atomic neon (one atom) on freestanding 1L 1H-WSe2 with one vacancy in the top Se sublayer / transition-state theory on rev-vdW-DF2 on r2SCAN+rVV10 geometries (remark: not checked against measurements; bonds of the sheet break open; new bonds form within the sheet; rough, by a factor of ten or more; no tunnelling) / log10 of the permeation rate per pore in s⁻¹ from the gas at 1 bar and 25 °C -111.3 / log10 of the permeation rate per pore in s⁻¹ from the gas at 1 bar and 400 °C -45.8
fluorinated monoclinic HfO2(-111) at a coverage of 18.3 F nm⁻², one impact of a neutral 50 eV Ar atom, polar angle 75° from the surface normal, flight line 0.66 Å from F 1.8 Å over the top and 1.29 Å from F 1.0 Å over the top, slab temperature 0 K, depth = distance below the highest host atom, negative if above / r2SCAN molecular dynamics (remark: one trajectory, not a mean) / distance of the incident particle from the nearest target atom 0.8 fs into the simulation 3.25 angstrom / distance of the incident particle from the nearest target atom 5 fs into the simulation 2.86 angstrom / distance of the incident particle from the nearest target atom 9.2 fs into the simulation 2.58 angstrom / distance of the incident particle from the nearest target atom 13.4 fs into the simulation 2.46 angstrom / distance of the incident particle from the nearest target atom 17.6 fs into the simulation 2.51 angstrom / distance of the incident particle from the nearest target atom 21.8 fs into the simulation 2.73 angstrom
wurtzite AlN (#186), Ir on the Al site (IrAl), net magnetization 1 μB (q = +1), 2 μB (q = 0) / r2SCAN + one-dimensional multiphonon theory with HSE06 coupling (remark: from an extrapolated curve; other routes probably dominate; such values missed their lab check badly, and real capture can be far faster) / hole trapping cross-section at 300 K, direct multiphonon mechanism, trap charge 0 before capture 6e-24 cm²
bimolecular gas-phase exchange ReCl5 + BH3 → ReHCl4 + BH2Cl / ωB97X-D3(BJ) (ωB97X-V for some structures) / transition-state entropy at 298 K and 1 bar relative to the separated reactants, triplet path, step 1 of 2 -115.1 J/(mol K) / ZPE(TS) − ZPE(reactants), triplet path, step 1 of 2, reactants at infinite separation 6.5 kJ/mol
the reaction Zr(CH3)2Cp2* + H* → Zr(CH3)Cp2* + CH4* on Si-terminated ZrSi2(021) (axes c < a < b) / RPBE//rev-vdW-DF2 / transition-state energy relative to the separately adsorbed reactants 1.60 eV
Ir-substituted Ti5Si3(0001) (one Si replaced in the terminating Si/Ti plane) / rev-vdW-DF2 / Ir height above the topmost atoms of the clean surface -0.11 angstrom / shift of Ir from its lattice site 0.13 angstrom / shortest d(Ir–Ti) 2.47 angstrom / shortest d(Ir–Si) 3.01 angstrom / Bader effective charge of Ir -1.64 e / maximum host-atom displacement Δr_max 0.24 angstrom
gaseous Ga(allyl)Me, name: (allyl)(methyl)gallium / G0W0@ωB97X-D3(BJ)//ωB97X-D3(BJ) (remark: not checked against measurements) / vertical ionization energy from occupied level 1 (counted from the HOMO, degenerate levels as one) 7.0 eV / vertical ionization energy from occupied level 2 (counted from the HOMO, degenerate levels as one) 8.6 eV / vertical ionization energy from occupied level 3 (counted from the HOMO, degenerate levels as one) 9.0 eV / vertical ionization energy from occupied level 4 (counted from the HOMO, degenerate levels as one) 10.6 eV / vertical ionization energy from occupied level 5 (counted from the HOMO, degenerate levels as one) 10.9 eV / vertical ionization energy from occupied level 6 (counted from the HOMO, degenerate levels as one) 12.5 eV
HfO2:In (Pca2₁, 6.25% cation-site substitution, 1.56% of O sites vacant for charge balance), (001) film, biaxial strain ε = -2%, one Hf30In2O63 quasirandom cell, lowest-lying unconstrained +P to −P path found, 32 f.u. / HSE06 on r2SCAN+rVV10 geometries (remark: not checked against measurements) / polarisation switching barrier 41.1 meV per formula unit
beta-Ga2O3, Os on the Ga site (OsGa), 6-fold O-coordinated Ga site, mean distance 2.00 Å, total magnetic moment 2 μB for q = +1 and 1 μB for q = 0 / HSE06 / offset ΔQ of the potential energy curve minima for charge states +1 and 0 1.26 amu^½ Å / maximum ionic displacement between the +1 and 0 charge states 0.10 angstrom
rhombohedral LaAlO3 (#167), Hf on the Al site neighboring a H interstitial (Hf_Al–H_i), charge +1, C1 symmetry, local vibrational mode: the 4th highest of 4 / r2SCAN (remark: may depend on the cell's size and k-points) / tilt of the defect H atom's oscillation direction away from the c-axis 86 degrees
freestanding Hf0.5Zr0.5O2 membrane with (101) faces and 6 cation layers, derived from the tetragonal P42/nmc polymorph, indexed on a 3.6 × 3.6 × 5.2 Å cell, Hf and Zr in alternate planes, with 2 H2O taken up on each face, doped with 1 Sr for Hf and 1 O vacancy per 45 Å² cell, dopants in the second cation layer at the face with the higher vacuum level before doping / PBEsol on r2SCAN+rVV10 geometries (remark: not checked against measurements; includes a lasting rearrangement of the host; sensitive to the arrangement of H) / dopant-induced change in the vacuum energy difference across the slab (surface with higher E_vac before doping minus the opposite surface) -1.39 eV
Si-I, substitutional In neighboring a Co interstitial (In_Si–Co_i), charge 0, spin 1, about C3v symmetry, nucleus: Si with 4 Si at 2.35 to 2.36 Å, 4.52 Å from the atom with the most spin, mean of 3 alike / DD-PBE0 on HSE06 geometries (remark: the isotropic part lacks core polarization) / ²⁹Si isotropic hyperfine coupling constant -4.09 MHz / ²⁹Si anisotropic hyperfine parameter b (with A∥ = a + 2b) -0.60 MHz